Simulation summary

1. CCCCHO(ads) → CCCCO(ads) + H(ads) on the Ru(10-11) surface: optB88-vdW//rev-vdW-DF2 (remark: not checked against measurements) ΔrE for separately adsorbed species 0.23 eV
2. Al7BN8 (space group Cm), interstitial Mg, an ordered alloy, with the pure elements as reservoirs: HSE06 (remark: a lower state may be missing; the guest may have taken a host atom's site; not checked against measurements) formation energy E_f of the defect with charge +1 for a Fermi level at the top of the valence band -0.31 eV, formation energy E_f of the defect with charge 0 for a Fermi level at the top of the valence band 2.72 eV
3. interstitial oxygen in amorphous indium zinc oxide (In:Zn = 1:2), at a site where it rests at charge 0 as a peroxide ion, with O bonded to Zn at 2.05 Å, Zn at 2.05 Å, Zn at 2.09 Å, and O bonded to Zn at 2.04 Å, In at 2.19 Å: HSE06 (relaxed in HSE06) (remark: a learned potential made the glass; not checked against measurements, and a related check on crystals missed; one site in one model) effective correlation energy U -1.74 eV
4. hcp Os bicrystal boundary of symmetric tilt type, GB plane (10-12), tilt axis [1-210]: PBEsol + Landauer transport (remark: the same calculation in r2SCAN missed its lab check) area-specific resistance 0.768 fΩ m², mean probability of electron backscattering at the interface 52.9 %, specific Landauer conductance (per unit area) 0.6889 ×10¹⁵ S/m²
5. SiI₃OH* on the Si-terminated hexagonal MoSi₂(10-11) surface: optB88-vdW//rev-vdW-DF2 (remark: the same calculation in rev-vdW-DF2 missed its lab check) surface binding energy of the adsorbate, Eb (negative if bound) -0.93 eV, formation energy with H₂O(g), SiH₄(g), HI(g) and H₂(g) as reference species -3.83 eV
6. gas-phase dissociative ionization e⁻ + AcOtBu → OtBu⁺ (rearranged) + CH3CO + 2 e⁻, parent molecule: tert-butyl acetate: r2SCAN-D4//ωB97X-D3(BJ) thermochemical threshold at 0 K 9.92 eV
7. clean (010)-oriented NiSi surface (Pnma convention, b shorter than a and c), C atom (bonded to H and 2 C, and to Si of the surface) of intact adsorbed MgCp2, coverage 0.89 per nm²: PBEsol ΔSCF on r2SCAN+rVV10 geometries (remark: its lab check passed, but had no case like this; the thin slab distorts; the surface is metastable, as it has a lower form; partly dissociated, with a bond stretched by over 18%; at best metastable, as a reacted form is lower) C 1s core-level binding energy relative to EF (calibrated against one experimental peak) 284.45 eV
8. dangling bond on an N atom bonded to three Ga, near the Al₂O₃–GaN(0001) interface, 1.0 Å into the GaN from interface 2, the N face, (000-1), of GaN against Al2O3, total charge +1, reaction: among the atoms of N-H + H on an anion, a step that breaks N-H, O-H, Al-O, Al-O and Al-O and forms N-H, O-Al and O-H: r2SCAN + harmonic transition-state theory (remark: one path at one site in one model; a more direct path may be much lower; more than one step, with one saddle converged; only H's modes are counted; no tunnelling; not checked against measurements) kH/kD for the reverse reaction at 125 °C 3.9, kH/kD for the reverse reaction at 400 °C 2.3